Computed values

| crystal | space group | method | remark | result |
|---|---|---|---|---|
| FeIn12V3O28 | Imm2 | r2SCAN | - | largest atomic moment 2.17 μB; magnetisation 0.00 T; lead of parallel spins over the best other order -2 meV per magnetic atom |
| hexagonal La-Sm compound LaSm<sub>3</sub> | P6<sub>3</sub>/mmc | r2SCAN | 4f moments left out | largest atomic moment 0.22 μB; magnetisation 0.00 T; size of the spin polarisation at Fermi level 0.00 %; lead of parallel spins over the best other order -10 meV per magnetic atom |
| orthorhombic Gd-Zn compound Gd<sub>3</sub>Zn<sub>11</sub> | Immm | r2SCAN | - | largest atomic moment 7.25 μB; magnetisation 1.07 T; size of the spin polarisation at Fermi level 11 %; lead of parallel spins over the best other order 6 meV per magnetic atom |
| monoclinic sodium molybdenum oxide Na<sub>3</sub>MoO<sub>4</sub> | P2/c | r²SCAN+U | the magnetic order is undecided | largest atomic moment 0.53 μB; magnetisation 0.12 T; lead of parallel spins over the best other order 0.0 meV per magnetic atom |
| InTi7O16 | Immm | r²SCANh | - | largest atomic moment 0.13 μB; magnetisation 0.05 T |
| FeIn31O32 | I4mm | r2SCAN | the magnetic order is undecided | largest atomic moment 3.70 μB; magnetisation 0.05 T; lead of parallel spins over the best other order 0.0 meV per magnetic atom |
| triclinic Ga<sub>7</sub>Ti<sub>8</sub>SbF<sub>48</sub> | P-1 | r²SCAN+U | the magnetic order is undecided | largest atomic moment 0.73 μB; magnetisation 0.11 T; lead of parallel spins over the best other order 0.0 meV per magnetic atom |
| tetragonal lanthanum bismuth telluride La<sub>4</sub>Bi<sub>2</sub>Te | P4/mmm | r²SCAN+rVV10 | the magnetic order is undecided | largest atomic moment 0.07 μB; magnetisation 0.03 T; size of the spin polarisation at Fermi level 10 %; lead of parallel spins over the best other order 0.0 meV per magnetic atom |
| cubic V-Ni compound V<sub>3</sub>Ni | Pm-3n | r2SCAN | - | largest atomic moment 0.45 μB; magnetisation 0.00 T; size of the spin polarisation at Fermi level 0.00 %; lead of parallel spins over the best other order -7 meV per magnetic atom |
| cubic Mn-Ni-Zn compound MnNi<sub>6</sub>Zn | Fm-3m | r2SCAN | - | largest atomic moment 3.42 μB; magnetisation 0.85 T; size of the spin polarisation at Fermi level 31 %; lead of parallel spins over the best other order 57 meV per magnetic atom |
| cubic Sr-Ga compound Sr<sub>8</sub>Ga<sub>7</sub> | P2<sub>1</sub>3 | r2SCAN | the magnetic order is undecided | largest atomic moment 0.08 μB; magnetisation 0.07 T; size of the spin polarisation at Fermi level 1 % |
| hexagonal titanium manganese gallium carbide TiMn<sub>2</sub>GaC<sub>2</sub> | P6<sub>3</sub>/mmc | r2SCAN | - | largest atomic moment 2.25 μB; magnetisation 0.00 T; size of the spin polarisation at Fermi level 0.00 %; lead of parallel spins over the best other order -34 meV per magnetic atom |
| TaMo2O6 | P42/mnm | r2SCAN | - | largest atomic moment 1.00 μB; magnetisation 0.00 T; lead of parallel spins over the best other order -71 meV per magnetic atom |
| monoclinic manganese niobium sulfide Mn<sub>2</sub>NbS<sub>6</sub> | C2/m | r²SCAN+U+rVV10 | the magnetic order is undecided | largest atomic moment 3.69 μB; magnetisation 0.45 T; size of the spin polarisation at Fermi level 69 %; lead of parallel spins over the best other order 1 meV per magnetic atom |
| tetragonal copper indium oxide CuIn<sub>31</sub>O<sub>32</sub> | I4mm | r2SCAN | the magnetic order is undecided | largest atomic moment 0.69 μB; magnetisation 0.02 T; lead of parallel spins over the best other order -1 meV per magnetic atom |
| tetragonal V-Ga compound V<sub>8</sub>Ga | I4/mmm | r2SCAN | - | largest atomic moment 0.80 μB; magnetisation 0.00 T; size of the spin polarisation at Fermi level 0.00 %; lead of parallel spins over the best other order -11 meV per magnetic atom |